{"formula": "rhombohedral NbLiS₃", "sg": "R3̄, rhombohedral", "case": "(112̄0) surface, film 9.2 angstroms in thickness", "xc": "PBEsol", "surface energy γ [J/m^2]": 0.38}
{"formula": "C54 titanium disilicide", "case": "(010) surface, film 6.2 angstroms in thickness", "xc": "PBEsol", "remark": "doubtful: it includes the strain energy of another functional's geometry", "surface energy γ [J/m^2]": 2.11}
{"formula": "rutile GeO2", "sg": "P42/mnm", "case": "(100) surface, 11.1 Å film", "xc": "LAK", "remark": "doubtful: it includes the strain energy of another functional's geometry", "surface energy γ [J/m^2]": 1.19}
{"formula": "theta-aluminium oxide", "sg": "C2/m, monoclinic", "case": "(100) surface, film 11.6 angstroms in thickness", "xc": "SevenNet-0 (machine-learned potential)", "surface energy γ [J/m^2]": 0.59, "expt.": "Al2O3 (phase not stated): mean surface energy 0.905 J/m² (face)"}
{"formula": "trigonal HgCdS₂", "sg": "P3m1, trigonal", "case": "(112̄0) surface, film 8.4 angstroms in thickness", "xc": "PBE+D3(BJ)", "surface energy γ [J/m^2]": 0.45}
{"formula": "hexagonal nickel monosulfide", "case": "(112̄0) surface, film 8.5 angstroms in thickness", "xc": "r2SCAN+rVV10", "remark": "doubtful: it includes the strain energy of another functional's geometry", "surface energy γ [J/m^2]": 0.81}
{"formula": "rhombohedral ZnCdSe₂", "sg": "R3m, rhombohedral", "case": "(112̄0) surface, film 6.2 angstroms in thickness", "xc": "PBEsol", "surface energy γ [J/m^2]": 0.37}
{"formula": "PdSeS", "sg": "Pca21", "case": "(010) surface, 11.4 Å film", "xc": "PBEsol", "surface energy γ [J/m^2]": 0.60}